Q: What does PBEsol give for ScAl5In2N8 (P2/m)?
A: The mixing enthalpy with respect to R-3m Sc3InN4 and R-3m Al3InN4 is 25.02 meV/atom.